At the r2SCAN+SOC level, YInSe2(11-20) surface in R3m, no. 160 (8.1 Å thick) shows an ionisation energy of 4.72 eV.
At the r2SCAN meta-GGA level, RbTlAu2I4(010) surface in I222, no. 23 (4.3 Å thick) shows an ionisation energy of 5.89 eV.